DFT results

[r2SCAN] ZnRb3B5O10 (P21/c): electron density of states mass = 0.54 m_e, effective density of conduction states at 300 K = 1e+19 per cm³, distance to the next conduction band = 0.99 eV, hole mass = 34 m_e, hole density of states mass = 15 m_e, effective density of valence states at 300 K = 1.5e+21 per cm³
[r2SCAN+U+rVV10] MoRb2Br2F4 (I4/mmm): electron density of states mass = 14 m_e, effective density of conduction states at 300 K = 1.3e+21 per cm³, distance to the next conduction band of its spin = 1.41 eV, distance to the conduction bottom of the other spin = 1.05 eV, hole mass = 6.1 m_e, hole density of states mass = 6.2 m_e
[r2SCAN+rVV10] C15H17N3O2S (P-1): electron density of states mass = 1.9 m_e, effective density of conduction states at 300 K = 6.4e+19 per cm³, distance to the next conduction band = 0.27 eV, hole mass = 13 m_e, hole density of states mass = 8.1 m_e, effective density of valence states at 300 K = 5.8e+20 per cm³
[r2SCAN+U] vanadium(III) borate (P21/m): electron density of states mass = 6.4 m_e, effective density of conduction states at 300 K = 4.1e+20 per cm³, distance to the next conduction band of its spin = 0.00 eV, distance to the conduction bottom of the other spin = 1.23 eV, hole mass = 7.0 m_e, hole density of states mass = 12 m_e
[r2SCAN+rVV10] Zr2HfSe6 (P-3m1): electron density of states mass = 1.9 m_e, effective density of conduction states at 300 K = 6.4e+19 per cm³, distance to the next conduction band = 0.07 eV, hole mass = 0.54 m_e, hole density of states mass = 2.0 m_e, effective density of valence states at 300 K = 7e+19 per cm³
[r2SCAN+rVV10] vacancy-ordered double perovskite rubidium hexachloropalladate(IV): electron density of states mass = 1.4 m_e, effective density of conduction states at 300 K = 4.3e+19 per cm³, distance to the next conduction band = 0.78 eV, hole mass = 1.9 m_e, hole density of states mass = 7.4 m_e, effective density of valence states at 300 K = 5.1e+20 per cm³
[r2SCAN+rVV10] Pb2K2S3 (I213): electron density of states mass = 1.3 m_e, effective density of conduction states at 300 K = 3.6e+19 per cm³, distance to the next conduction band = 0.27 eV, hole mass = 6.2 m_e, hole density of states mass = 12 m_e, effective density of valence states at 300 K = 1.1e+21 per cm³
[r2SCAN+rVV10] PaSc3Tl3Se8 (R-3m): electron density of states mass = 4.0 m_e, effective density of conduction states at 300 K = 2e+20 per cm³, distance to the next conduction band of its spin = 0.00 eV, hole mass = 45 m_e, hole density of states mass = 13 m_e, effective density of valence states at 300 K = 1.1e+21 per cm³
[r2SCAN+rVV10] Ba2SiTe2Se2 (P21/m): electron density of states mass = 1.9 m_e, effective density of conduction states at 300 K = 6.4e+19 per cm³, distance to the next conduction band = 0.06 eV, hole mass = 0.70 m_e, hole density of states mass = 0.83 m_e, effective density of valence states at 300 K = 1.9e+19 per cm³
[r2SCAN+U] Na6MnCl8 (Fm-3m): electron density of states mass = 13 m_e, effective density of conduction states at 300 K = 1.1e+21 per cm³, distance to the next conduction band of its spin = 0.00 eV, hole mass = 4.4 m_e, hole density of states mass = 4.6 m_e, effective density of valence states at 300 K = 2.5e+20 per cm³
[r2SCAN+rVV10] CuRb2I2Cl2 (Cmce): electron density of states mass = 13 m_e, effective density of conduction states at 300 K = 1.2e+21 per cm³, distance to the next conduction band of its spin = 0.00 eV, hole mass = 4.1 m_e, hole density of states mass = 7.2 m_e, effective density of valence states at 300 K = 4.8e+20 per cm³
[r2SCAN+rVV10] RbAgNdCl5 (C2/c): electron density of states mass = 0.80 m_e, effective density of conduction states at 300 K = 1.8e+19 per cm³, distance to the next conduction band = 0.22 eV, hole mass = 3.9 m_e, hole density of states mass = 3.0 m_e, effective density of valence states at 300 K = 1.3e+20 per cm³
[r2SCAN] YRaF5 (C2/c): electron density of states mass = 0.55 m_e, effective density of conduction states at 300 K = 1e+19 per cm³, distance to the next conduction band = 0.50 eV, hole mass = 9.6 m_e, hole density of states mass = 9.8 m_e, effective density of valence states at 300 K = 7.7e+20 per cm³
[r2SCAN] SrBaH4 (P4/mmm): electron density of states mass = 0.57 m_e, effective density of conduction states at 300 K = 1.1e+19 per cm³, distance to the next conduction band = 0.70 eV, hole mass = 0.43 m_e, hole density of states mass = 0.42 m_e, effective density of valence states at 300 K = 6.8e+18 per cm³
[r2SCAN+rVV10] Bi2NaKRb4 (P-6m2): electron density of states mass = 0.10 m_e, effective density of conduction states at 300 K = 8.5e+17 per cm³, distance to the next conduction band = 1.84 eV, hole mass = 2.7 m_e, hole density of states mass = 7.4 m_e, effective density of valence states at 300 K = 5.1e+20 per cm³
[r2SCAN] VIn3O7 (Cmcm): electron density of states mass = 1.7 m_e, effective density of conduction states at 300 K = 5.8e+19 per cm³, distance to the next conduction band = 0.09 eV, hole mass = 1.8 m_e, hole density of states mass = 2.8 m_e, effective density of valence states at 300 K = 1.2e+20 per cm³
[r2SCAN] magnesium tellurite (Pnma): electron density of states mass = 1.9 m_e, effective density of conduction states at 300 K = 6.8e+19 per cm³, distance to the next conduction band = 0.00 eV, hole mass = 3.1 m_e, hole density of states mass = 7.9 m_e, effective density of valence states at 300 K = 5.6e+20 per cm³
[r2SCAN] AlIn3Cu4Se8 (P1): electron density of states mass = 0.066 m_e, effective density of conduction states at 300 K = 4.3e+17 per cm³, distance to the next conduction band = 1.68 eV, hole mass = 0.91 m_e, hole density of states mass = 1.4 m_e, effective density of valence states at 300 K = 3.9e+19 per cm³
[r2SCAN] Ba3Ge6O9N4 (P3): electron density of states mass = 0.40 m_e, effective density of conduction states at 300 K = 6.4e+18 per cm³, distance to the next conduction band = 1.71 eV, hole mass = 12 m_e, hole density of states mass = 15 m_e, effective density of valence states at 300 K = 1.4e+21 per cm³
[r2SCAN+U] CoCu3Cs2F10 (P-1): electron density of states mass = 5.1 m_e, effective density of conduction states at 300 K = 2.9e+20 per cm³, distance to the next conduction band of its spin = 0.16 eV, distance to the conduction bottom of the other spin = 2.56 eV, hole mass = 7.1 m_e, hole density of states mass = 6.2 m_e
[r2SCAN+rVV10] InPb2TlCl8 (P2/m): electron density of states mass = 2.1 m_e, effective density of conduction states at 300 K = 7.8e+19 per cm³, distance to the next conduction band = 0.97 eV, hole mass = 1.6 m_e, hole density of states mass = 3.3 m_e, effective density of valence states at 300 K = 1.5e+20 per cm³
[r2SCAN+rVV10] PbK2I2F2 (I4/mmm): electron density of states mass = 1.1 m_e, effective density of conduction states at 300 K = 3.1e+19 per cm³, distance to the next conduction band = 0.06 eV, hole mass = 1.3 m_e, hole density of states mass = 2.4 m_e, effective density of valence states at 300 K = 9.2e+19 per cm³
[r2SCAN+rVV10] CrKGeSe3 (P21/m): electron density of states mass = 0.97 m_e, effective density of conduction states at 300 K = 2.4e+19 per cm³, distance to the next conduction band of its spin = 0.01 eV, distance to the conduction bottom of the other spin = 0.54 eV, hole mass = 0.59 m_e, hole density of states mass = 0.99 m_e
[r2SCAN] AgZnF3 (Pm-3m): electron density of states mass = 0.44 m_e, effective density of conduction states at 300 K = 7.3e+18 per cm³, hole mass = 1.3 m_e, hole density of states mass = 8.4 m_e, effective density of valence states at 300 K = 6.1e+20 per cm³, distance to the next valence band = 0.00 eV
[r2SCAN+rVV10] PaIn2Hg2I6 (C2/m): electron density of states mass = 7.7 m_e, effective density of conduction states at 300 K = 5.4e+20 per cm³, distance to the next conduction band of its spin = 0.00 eV, hole density of states mass = 18 m_e, effective density of valence states at 300 K = 1.9e+21 per cm³, distance to the next valence band of its spin = 0.80 eV
[r2SCAN] ScMnY2S6 (P21/c): electron density of states mass = 4.0 m_e, effective density of conduction states at 300 K = 2e+20 per cm³, distance to the next conduction band of its spin = 0.00 eV, hole mass = 4.3 m_e, hole density of states mass = 6.1 m_e, effective density of valence states at 300 K = 3.8e+20 per cm³
[r2SCAN] KPO3 (P21/c): electron density of states mass = 0.55 m_e, effective density of conduction states at 300 K = 1e+19 per cm³, distance to the next conduction band = 0.93 eV, hole mass = 39 m_e, hole density of states mass = 19 m_e, effective density of valence states at 300 K = 2.1e+21 per cm³
[r2SCAN] Mo4Bi2SrO16 (C2/c): electron density of states mass = 5.8 m_e, effective density of conduction states at 300 K = 3.5e+20 per cm³, distance to the next conduction band = 0.00 eV, hole mass = 2.4 m_e, hole density of states mass = 4.2 m_e, effective density of valence states at 300 K = 2.1e+20 per cm³
[r2SCAN] Mg2Ba2B2TeO10 (Cmce): electron density of states mass = 0.66 m_e, effective density of conduction states at 300 K = 1.4e+19 per cm³, distance to the next conduction band = 0.32 eV, hole mass = 6.3 m_e, hole density of states mass = 7.0 m_e, effective density of valence states at 300 K = 4.6e+20 per cm³
[r2SCAN+rVV10] Rb2CuMgCl5 (Cmc21): electron density of states mass = 0.43 m_e, effective density of conduction states at 300 K = 7e+18 per cm³, distance to the next conduction band = 0.84 eV, hole mass = 4.6 m_e, hole density of states mass = 7.3 m_e, effective density of valence states at 300 K = 5e+20 per cm³
[r2SCAN+rVV10] RbBr2Cl (R3m): electron density of states mass = 2.9 m_e, effective density of conduction states at 300 K = 1.2e+20 per cm³, distance to the next conduction band = 3.66 eV, hole mass = 2.2 m_e, hole density of states mass = 6.2 m_e, effective density of valence states at 300 K = 3.9e+20 per cm³
[r2SCAN+rVV10] RhF6 (Pnma): electron density of states mass = 19 m_e, effective density of conduction states at 300 K = 2e+21 per cm³, distance to the next conduction band of its spin = 0.00 eV, hole mass = 28 m_e, hole density of states mass = 19 m_e, effective density of valence states at 300 K = 2.1e+21 per cm³